crystal & symmetry & case & functional & result \\
\hline
monoclinic SnSe5 & No. 12 & - & perturbation theory (r2SCAN) & electronic permittivity, as AMSET was given it 14.9 \\
rhombohedral CuY2Se & No. 166 & temperature: 300, mass of: Cu, mass: 197.0 & Boltzmann equation in r2SCAN+rVV10, with Cu's mass set to 197 & mean width of the phonons, as a share of their frequency, at 300 K by the Boltzmann equation in r2SCAN, with one element's mass changed 1.96 %; share of the lattice thermal conductivity that is tunnelling between modes at 300 K by the Boltzmann equation in r2SCAN, with one element's mass changed 2.51 %; share of the heat-carrying phonons' scattering that is by four-phonon collisions at 300 K by the Boltzmann equation in r2SCAN, with one element's mass changed 8.2 %; free path beyond which half of the heat is carried at 300 K by the Boltzmann equation in r2SCAN, with one element's mass changed 33.1 nm \\